Computed values

We ran LDA on Mg-doped polar orthorhombic ZrO2 (Pca2₁) with Mg on 3.12% of cation sites and charge-compensating vacancies on 1.56% of O sites (uniform cation-plane-crossing switching path through Pbcm (oxygen crosses), (111) film, ε_biax = 0%, one quasirandom Zr31MgO63 cell) (remark: the same calculation in r2SCAN+rVV10 missed its lab check; real films switch at far lower fields) and found that its intrinsic coercive field from the path's steepest slope (forward) is 15.1 MV/cm and its intrinsic coercive field from the path's steepest slope (backward) is 14.4 MV/cm.

When wurtzite AlN with B on 6.25% of the cation sites (stress-free, one quasi-random Al45B3N48 cell, uniform polarization reversal through the layered hexagonal structure) is calculated with PBEsol (remark: the same calculation in r2SCAN+rVV10 missed its lab check; real films switch at far lower fields), the intrinsic coercive field from the path's steepest slope (forward) is 30.0 MV/cm and the intrinsic coercive field from the path's steepest slope (backward) is 30.0 MV/cm.

We ran r2SCAN on Ca-doped polar orthorhombic HfO2 (Pca2₁) with Ca on 3.12% of cation sites and charge-compensating vacancies on 1.56% of O sites (uniform cation-plane-crossing switching path through Pbcm (oxygen crosses), (111) film, ε_biax = +2%, one quasirandom Hf31CaO63 cell) (remark: the same calculation in r2SCAN+rVV10 missed its lab check; real films switch at far lower fields) and found that its intrinsic coercive field from the path's steepest slope (forward) is 19.8 MV/cm and its intrinsic coercive field from the path's steepest slope (backward) is 18.8 MV/cm.

We ran PBEsol on the polar Pca2₁ phase of ZrO2 with 3.12 cat.% Ti (stress-free, single Zr31TiO64 special quasirandom structure, collective polarization reversal through the Pbcm intermediate with oxygen crossing the cation planes) (remark: the same calculation in r2SCAN+rVV10 missed its lab check; real films switch at far lower fields) and found that its intrinsic coercive field from the path's steepest slope (forward) is 13.7 MV/cm and its intrinsic coercive field from the path's steepest slope (backward) is 13.7 MV/cm.

We ran PBEsol on Al-doped polar orthorhombic HfO2 (Pca2₁) with Al on 6.25% of cation sites and charge-compensating vacancies on 1.56% of O sites ((111) film, -2% biaxial strain, Hf30Al2O63 SQS cell, homogeneous polarization switching with polar and spacer layers interchanged) (remark: the same calculation in r2SCAN+rVV10 missed its lab check; the polar phase is strongly distorted; the saddle didn't fully converge; real films switch at far lower fields) and found that its intrinsic coercive field from the path's steepest slope (forward) is 4.9 MV/cm and its intrinsic coercive field from the path's steepest slope (backward) is 3.9 MV/cm.

When the polar Pca2₁ phase of ZrO2 with 6.25 cat.% Ti ((111) film, -2% biaxial strain, Zr30Ti2O64 SQS cell, homogeneous polarization switching with polar and spacer layers interchanged) is calculated with r2SCAN+rVV10 (remark: this method missed its lab check; real films switch at far lower fields), the intrinsic coercive field from the path's steepest slope (forward) is 8.3 MV/cm and the intrinsic coercive field from the path's steepest slope (backward) is 8.3 MV/cm.

When wurtzite GaN with B on 25% of the cation sites (stress-free, one quasi-random Ga36B12N48 cell, uniform polarization reversal through the layered hexagonal structure) is calculated with r2SCAN+rVV10 (remark: this method missed its lab check; real films switch at far lower fields), the intrinsic coercive field from the path's steepest slope (forward) is 29.1 MV/cm and the intrinsic coercive field from the path's steepest slope (backward) is 31.6 MV/cm.

When the polar Pca2₁ phase of ZrO2 with 6.25 cat.% Ce (uniform cation-plane-crossing switching path through Pbcm (oxygen crosses), (111) film, ε_biax = -1%, one quasirandom Zr30Ce2O64 cell) is calculated with r2SCAN+rVV10 (remark: this method missed its lab check; real films switch at far lower fields), the intrinsic coercive field from the path's steepest slope (forward) is 13.1 MV/cm and the intrinsic coercive field from the path's steepest slope (backward) is 12.9 MV/cm.

When yttrium-doped wurtzite Ga0.75Sc0.25N (8.33% of cation sites) (zero stress, one Ga32Sc12Y4N48 SQS supercell, coherent switching path through the planar layered-hexagonal structure) is calculated with r2SCAN+rVV10 (remark: this method missed its lab check; real films switch at far lower fields), the intrinsic coercive field from the path's steepest slope (forward) is 21.6 MV/cm and the intrinsic coercive field from the path's steepest slope (backward) is 20.7 MV/cm.

When wurtzite Al0.67Sc0.33N with Ga on 8.33% of the cation sites ((0001) film at -3% biaxial strain, one quasi-random Al28Sc16Ga4N48 cell, uniform polarization reversal through the layered hexagonal structure) is calculated with PBEsol (remark: the same calculation in r2SCAN+rVV10 missed its lab check; real films switch at far lower fields), the intrinsic coercive field from the path's steepest slope (forward) is 33.3 MV/cm and the intrinsic coercive field from the path's steepest slope (backward) is 33.5 MV/cm.

When polar orthorhombic (Pca21) HfO2 with Fe on 6.25% of the cation sites and compensating vacancies on 1.56% of the O sites (stress-free, one quasi-random Hf30Fe2O63 cell, uniform polarization reversal through the tetragonal structure) is calculated with r2SCAN (remark: the same calculation in r2SCAN+rVV10 missed its lab check; the tetragonal structure is distorted; real films switch at far lower fields), the intrinsic coercive field from the path's steepest slope (forward) is 16.0 MV/cm and the intrinsic coercive field from the path's steepest slope (backward) is 14.8 MV/cm.

When gallium-doped wurtzite Al0.67Sc0.33N (16.7% of cation sites) ((0001) thin film, in-plane biaxial strain -3%, one Al24Sc16Ga8N48 quasirandom supercell, homogeneous ferroelectric switching along the path through the planar h-BN-like configuration) is calculated with r2SCAN+rVV10 (remark: this method missed its lab check; real films switch at far lower fields), the intrinsic coercive field from the path's steepest slope (forward) is 37.0 MV/cm and the intrinsic coercive field from the path's steepest slope (backward) is 37.6 MV/cm.

We ran r2SCAN on Sr-doped polar orthorhombic ZrO2 (Pca2₁) with Sr on 3.12% of cation sites and charge-compensating vacancies on 1.56% of O sites ((001) film, 0% biaxial strain, Zr31SrO63 SQS cell, homogeneous polarization switching with polar and spacer layers interchanged) (remark: the same calculation in r2SCAN+rVV10 missed its lab check; real films switch at far lower fields) and found that its intrinsic coercive field from the path's steepest slope (forward) is 8.6 MV/cm and its intrinsic coercive field from the path's steepest slope (backward) is 6.9 MV/cm.

We ran PBEsol on Ba-doped polar orthorhombic HfO2 (Pca2₁) with Ba on 3.12% of cation sites and charge-compensating vacancies on 1.56% of O sites (uniform cation-plane-crossing switching path through Pbcm (oxygen crosses), (001) film, ε_biax = +2%, one quasirandom Hf31BaO63 cell) (remark: the same calculation in r2SCAN+rVV10 missed its lab check; real films switch at far lower fields) and found that its intrinsic coercive field from the path's steepest slope (forward) is 18.2 MV/cm and its intrinsic coercive field from the path's steepest slope (backward) is 17.3 MV/cm.

When the polar Pca2₁ phase of ZrO2 with 6.25 cat.% Ge ((001) film, +1% biaxial strain, Zr30Ge2O64 SQS cell, homogeneous polarization switching with polar and spacer layers interchanged) is calculated with r2SCAN+rVV10 (remark: this method missed its lab check; real films switch at far lower fields), the intrinsic coercive field from the path's steepest slope (forward) is 5.2 MV/cm and the intrinsic coercive field from the path's steepest slope (backward) is 6.3 MV/cm.

We ran LDA on La-doped polar orthorhombic Hf0.5Zr0.5O2 (Pca2₁) with La on 6.25% of cation sites and charge-compensating vacancies on 1.56% of O sites ((111)-oriented film at 0% epitaxial strain, biaxial, one Hf15Zr15La2O63 special quasirandom structure, uniform switching through the t-phase) (remark: the same calculation in r2SCAN+rVV10 missed its lab check; the tetragonal structure is distorted; real films switch at far lower fields) and found that its intrinsic coercive field from the path's steepest slope (forward) is 18.5 MV/cm and its intrinsic coercive field from the path's steepest slope (backward) is 12.4 MV/cm.